Computed values

Task: estimate the PET-MAD-S 1.6 (machine-learned potential) result for PdScSn (space group P6_3mc, no. 186).
Answer: C44 40.95 GPa, Voigt-Reuss-Hill Poisson ratio ν_VRH 0.313, longitudinal sound velocity vl (polycrystalline) 4.279 km/s, aggregate shear-wave velocity VS 2.232 km/s and Debye temperature (elastic) 273.9 K

Q: What does PET-OMat-S (machine-learned potential) give for CHf4N3 (space group P-3m1, no. 164)?
A: The C44 is 111.1 GPa, the Voigt-Reuss-Hill Poisson ratio ν_VRH is 0.243, the longitudinal sound velocity vl (polycrystalline) is 5.625 km/s, the aggregate shear-wave velocity VS is 3.279 km/s and the Debye temperature (elastic) is 473.5 K.

Task: estimate the PET-OMat-S (machine-learned potential) result for Cd6S5Te (space group P3m1, no. 156).
Answer: C44 14.38 GPa, Voigt-Reuss-Hill Poisson ratio ν_VRH 0.349, longitudinal sound velocity vl (polycrystalline) 3.834 km/s, aggregate shear-wave velocity VS 1.847 km/s and Debye temperature (elastic) 204.3 K

Q: What does PET-OMat-S (machine-learned potential) give for CHf2S (space group R3m, no. 160)?
A: The C44 is 143.8 GPa, the Voigt-Reuss-Hill Poisson ratio ν_VRH is 0.211, the longitudinal sound velocity vl (polycrystalline) is 5.548 km/s, the aggregate shear-wave velocity VS is 3.357 km/s and the Debye temperature (elastic) is 448.9 K.